formula	theory	remark	ε(0)
amorphous In$_{0.44}$Sn$_{0.27}$Ga$_{0.23}$Si$_{0.06}$O$_{1.66}$	r2SCAN	a learned potential made the glass	14.4
amorphous Y$_{0.56}$Zr$_{0.39}$Nb$_{0.05}$O$_{1.74}$	r2SCAN	a learned potential made the glass	21.2